Computed values

The (001) surface of PbTe2 (space group Pnnm) (11.8 Å film) was studied in HSE06, where its ionization potential (IP) equals 4.6 eV.
Within mBEEF, Ca2Pd6Si(0001) surface (space group R-3m) (film thickness 10.1 Å) (remark: doubtful: it includes the strain energy of another functional's geometry) is found to have an E_surf of 1.1 J/m^2.
A neutral Ge monovacancy (V_Ge) (3-fold site) in Pt3Pd3Ge2Si (space group P3) (27-atom supercell, elemental reference states) was studied in PET-OMat-S (machine-learned potential), where its formation energy equals 2.2 eV.
Experimentally, undoped Ca3V2O8 (R3c) has an optical gap of 3.5 eV (fundamental absorption boundary, optical absorption). Within PBEsol+U, Pt at the vanadium position (Pt_V) in Ca3V2O8 (space group C2/m) (1 out of 8) (remark: doubtful) is found to have a theoretical largest gap near EF of 1.931 eV.
Within optB86b-vdW, CoAl5 (space group I4/mcm) is found to have a N(E) within ~0.4 eV of EF of 0.329 states/eV per atom.
Within OFR2, NbMoW2 (space group Imm2) is found to have a N(E) within ~0.4 eV of EF of 0.445 states/eV per atom and an alloy formation enthalpy from the Immm parent compounds NbMo3 and NbW3 of 10.27 meV/atom.
Within HSEsol, Hf substituting for Ti in TiTa2Nb3C3 (space group R3) (1 in 4) is found to have a N(E) within ~0.4 eV of EF of 0.396 states/eV per atom.
MgYPd2(110) surface (space group P4/mmm) (film thickness 4.8 Å) was studied in r²SCAN, where its N(E) within ~0.2 eV of EF equals 0.524 states/eV per atom.
Pt substituting for Ru in RuNi7 (space group Fm-3m) (1 in 4) was studied in SevenNet-0 (machine-learned potential), where its ΔE_sub equals -0.6 eV.
Cu3InSe4 (space group I-42m) was studied in r2SCAN+D4, where its N(E) within ~0.2 eV of EF equals 0.646 states/eV per atom.
As at the Ge position (As_Ge) (site 2 of 3) in YMn6Ge6 (space group P6/mmm) (5.56% As-doped) was studied in r²SCAN, where its N(E) within ~0.4 eV of EF equals 0.434 states/eV per atom, its degree of spin polarisation around EF equals -10.04 %, its net spin magnetisation per cell equals 39.35 Bohr magnetons and its highest spin magnetic moment among all atomic sites equals 2.541 Bohr magnetons.
Within r²SCAN, the (110) surface of WAs (space group I41md) (3.5 Å film) is found to have a work function of 4.5 eV.
MnCo4Ni4 (space group I4/mmm) was studied in PET-OMat-S (machine-learned potential), where its lowest optical-branch frequency at the BZ center (negative for an imaginary mode) equals 164.9 cm-1.
A neutral Ba monovacancy (V_Ba) (site 1 of 2) in Ba3YHf2O9 (space group P-3m1) (30 atoms/cell) was studied in HSE06, where its N(E) within ~0.4 eV of EF equals 0.625 states/eV per atom.
Within r²SCAN, HgTlCl(100) surface (space group P4/nmm) (film thickness 8.7 Å) is found to have an E_surf of 0.2 J/m^2.
A neutral Rb vacancy in Rb2Zn3O4 (space group C2/c) (36-atom cell) was studied in r²SCAN, where its mean radial displacement of the defect's first coordination shell (positive outward) equals 0.047 Å and its largest displacement magnitude among host-lattice atoms equals 0.527 Å.
AuGeP2(110) surface (space group I-42d) (film thickness 5.9 Å) was studied in r2SCAN+SOC, where its N(E) within ~0.2 eV of EF equals 0.597 states/eV per atom.
Within PBEsol, W3Ag2 (space group C2/m) is found to have a shortest interatomic distance d_min of 2.647 Å.
A neutral Pd monovacancy (V_Pd) (site 3 of 5) in HfPd14Ag (space group P4/mmm) (32-atom supercell, elemental reference states) was studied in PBEsol, where its formation energy equals 1.6 eV.
Within PET-MAD-S 1.6 (machine-learned potential), Po3Se (space group Im-3m) is found to have a ΔEf of 0.1 eV atom⁻¹.
A neutral Ti-on-Cu antisite (9-fold site) in Ti3Cu4Si2 (space group P-62m) (27-atom cell) was studied in vdW-DF2, where its N(E) within ~0.4 eV of EF equals 0.709 states/eV per atom.
A film with its surfaces parallel to the (100) planes of Sc2Pt2Ga (~8 Å thick, indexed on the ordered crystal's axes, outermost Ga replaced by In) was studied in HSE12s+SOC, where its N(E) within ~0.2 eV of EF equals 0.493 states/eV per atom.
Within PBEsol, MgPtSn(10-10) surface (space group P-62m) (film thickness 17.2 Å) (remark: doubtful) is found to have a N(E) within ~0.2 eV of EF of 0.341 states/eV per atom.
Within HSE06, Sc at the Ta position (Sc_Ta) in Ta2W3Mo2 (space group C2/m) (25% Sc-doped) is found to have a N(E) within ~0.4 eV of EF of 0.431 states/eV per atom.